DFT results

[the study of a defect (r2SCAN, against HSE06's band edges, with one trapped carrier's self-interaction removed)] Zn2Al2Te5 [P21], Sb on Te's site: formation energy of the defect with the Fermi level at mid-gap, under growth conditions that favour it = 0.69 eV
[the study of a defect (r2SCAN+rVV10, against HSE06's band edges, with one trapped carrier's self-interaction removed)] Li₃ZnGa₂AlS₇ [P1, no. 1], P-on-S substitution: formation energy of the defect with the Fermi level at mid-gap, under growth conditions that favour it = 0.30 eV
[the study of a defect (r2SCAN, against HSE06's band edges)] Sm₆Ge₂RuS₁₄ [P3, no. 143], H interstitial: formation energy of the defect with the Fermi level at mid-gap, under growth conditions that favour it = 1.55 eV
[the study of a defect (r2SCAN, against HSE06's band edges, with one trapped carrier's self-interaction removed)] Li₄Ba₆Sr₆Ag₂Sc₆Hf₃O₂₄Te₆ [F222, no. 22], N-on-O substitution: formation energy of the defect with the Fermi level at mid-gap, under growth conditions that favour it = 2.65 eV